Simulation summary

[LDA] (101̄0)-oriented Ca₃STe₂ surface [P6₃/mmc], film thickness 7.3 Å (remark: doubtful: the cells may differ in a second way, such as a distortion that only some of them made, so their differences needn't come from the stated change): electron affinity = 3.67 eV
[r²SCAN] Pb₂Bi₂S₃Po₂ [P3̄m1], neutral helium interstitial (Heᵢ), 36-atom cell, chemical potentials of the pure elements (remark: doubtful: it includes the strain energy of another functional's geometry): formation energy = 0.37 eV
[SCAN+rVV10] Pt4NiCu11 [Fmmm]: density of states within about 0.4 eV of the Fermi level = 0.639 states/eV per atom
[PET-OMat-S (machine-learned potential)] Y₂AuZn [P4/mmm], neutral vacant gold site (Va_Au), 32-atom cell, chemical potentials of the pure elements: formation energy = 2.26 eV
[HSE06] (101̄1)-oriented La₂Pd₆Al surface [R3̄m], film thickness 9.6 Å: density of states within about 0.2 eV of the Fermi level = 0.274 states/eV per atom
[r²SCAN] (100)-oriented AuCu₃ surface [I4/mmm], film thickness 7.4 Å (remark: doubtful): density of states within about 0.2 eV of the Fermi level = 0.299 states/eV per atom
[SOGGA] (010)-oriented KGeF₃ surface [P2₁/m], film thickness 11.2 Å (remark: doubtful: it includes the strain energy of another functional's geometry): surface energy = 0.19 J/m2
[HSE06] CaCu4Si3 [P4/mmm], neutral Ca vacancy, 32-atom cell, from the pure elements (remark: doubtful: it includes the strain energy of another functional's geometry): formation energy = 3.93 eV
[r²SCAN] Pb₆CdSnS₈ [P2/m]: theoretical widest gap near the Fermi level = 0.318 eV, theoretical gap between filled and empty levels = 0.318 eV
[LDA] YGa₃ [Pm3̄m] (remark: doubtful: it includes the strain energy of another functional's geometry): formation energy = -0.58 eV/atom
[PBEsol] (110)-oriented MnPd₄Al₅ surface [P4/mmm], film thickness 8.5 Å: surface energy = 1.48 J/m2
[TM] Mn3Fe2Ge3 [Fmmm]: net magnetic moment = 0.39 μB/atom